Simulation summary

Zn₃Rh₂Hf₃ (P6̄2m); r2SCAN meta-GGA; atomic volume: 17 Å³/atom
AgNd₄LiO₈ (Cmmm); r2SCAN meta-GGA; splitting of the top two valence bands: 0.00 eV
In₃HgNa₂ (Pmm2); r2SCAN meta-GGA; occupation n_5d per Hg atom: 9.9; DOS-weighted average of E − E_F over occupied Hg 5d states: -7.68 eV; occupation n_5s per In atom: 1.3; DOS-weighted average of E − E_F over occupied In 5s states: -5.47 eV; occupation n_5p per In atom: 2.3; DOS-weighted average of E − E_F over occupied In 5p states: -2.50 eV
Pu₃PdK₄O₁₂ (Im3̄m); r²SCAN+U; energy above the convex hull: 69 meV/atom; density: 6.65 g/cm3
spinel MgY₂Se₄; r²SCAN+rVV10 shifted to the HSE06 gap; static refractive index n(0): 2.38; high-frequency dielectric constant ε_∞: 5.69; refractive index n (λ = 589 nm): 2.55; photon energy at which the direct absorption coefficient reaches 1 μm⁻¹: 3.05 eV; calculated absorption onset relative to the band gap: 0.88 eV; photon energy at which the direct absorption coefficient reaches 10 μm⁻¹: 3.45 eV
Pd₃IrCa₂As₄ (P4̄m2); r2SCAN meta-GGA; reflectance at a wavelength of 450 nm: 32 %; reflectance at a wavelength of 550 nm: 49 %; reflectance at a wavelength of 633 nm: 62 %; reflectance at a wavelength of 650 nm: 63 %
LiSbO3 (Pnna), 121Sb Mössbauer spectrum; r2SCAN meta-GGA; δ(Sb) relative to InSb: 8.14 mm/s; Sb Mössbauer quadrupole coupling constant e²qQ: 2.44 mm/s; principal component of the electric field gradient at the antimony site: -5.56 ×10²¹ V/m²; η of the EFG at Sb: 0.33
Pb₃Sb₂Te₂S₄ (R3̄m); r²SCAN+rVV10; average net Bader charge per Pb atom: 1.05 e; average net Bader charge per Sb atom: 0.83 e; average net Bader charge per Te atom: -0.37 e; average net Bader charge per S atom: -1.01 e
Np₃SrRb₄O₁₂ (Im3̄m); r2SCAN meta-GGA; electron band mass: 3.20 m0
MnTl₂F₈ (P1̄); r²SCAN+U; Mn spin moment magnitude (with SOC): 4.05 Bohr magnetons
La2Ni4BiAs3 (P-4m2); r2SCAN meta-GGA; DOS-weighted average of E − E_F over occupied As 4p states: -3.96 eV
NpTl₃Br₆ (P2₁/c); r²SCAN+U; occupation n_4p per Br atom: 5.4; band center ε_4p − E_VBM of occupied Br states: -2.42 eV
Zn₇Cu₂La₃ (R3̄m); r2SCAN meta-GGA; ε_2^inter(3 eV): 9.4; ε_2^inter(5 eV): 7.5
Ti₃Am₂O₈ (C2/m); r²SCAN+U; bandgap calculated with spin–orbit coupling (SOC): 0.00 eV
PdNTe (P2₁/c); r²SCAN+rVV10; reflectance at a wavelength of 450 nm: 32 %; reflectance at a wavelength of 550 nm: 46 %; reflectance at a wavelength of 633 nm: 51 %; reflectance at a wavelength of 650 nm: 51 %
Hf2Pd9Au (P4/mmm); r2SCAN meta-GGA; shortest Hf–Pd distance: 2.74 angstrom; nearest-neighbour spacing d(Pd–Pd): 2.79 angstrom; shortest Pd–Au distance: 2.81 angstrom